Computed values

Crystal  Space group  System  Method  Remark  Result
MoHfSi₂C₄  P3m1, No. 156  (0001)-plane biaxial strain: -1%  r2SCAN  -  lattice strain perpendicular to the (0001) planes 0.549 %
AlNi₂Sb  P4mm, No. 99  (100)-plane biaxial strain: -1.5%  PBEsol  -  electronic density of states near the Fermi level (within about 0.2 eV) 0.420 states/eV per atom; average vF 4.749 10⁵ m/s
NaHZnSiO₄  P2₁2₁2₁, No. 19  (100)-plane biaxial strain: +2.25%  PBE+D3(BJ)  doubtful  harmonic average of the effective mass of holes over crystal directions 2.679 mₑ
TiAlSnLaO₆  F-43m, No. 216  -  HSE06  -  computed energy band gap 3.04 eV
As2Te3  -  sheet  HSE06@PBE  -  ionisation energy 4.77 eV
HgMn₂S₃  Imm2, No. 44  non-spin-polarized  PBE  -  mean atomic volume 19.2 A^3/atom
Co₃SeSn₂Te  R3m, No. 160  (10-10)-plane biaxial strain: -1.5%  PBEsol  -  electronic density of states near the Fermi level (within about 0.2 eV) 0.636 states/eV per atom; spin polarization near the Fermi level 13.76 %; maximum spin magnetic moment on a single atom 0.239 Bohr magnetons; strain energy 4.708 meV per atom; average in-plane stress (tensile positive) -3.053 GPa
rocksalt holmium monoarsenide  -  (110)-plane biaxial strain: -1.5%  PBE  not the ground state  electronic density of states near the Fermi level (within about 0.2 eV) 8.443 states/eV per atom; average vF 0.304 10⁵ m/s; spin polarization near the Fermi level -97.33 %; maximum spin magnetic moment on a single atom 3.742 Bohr magnetons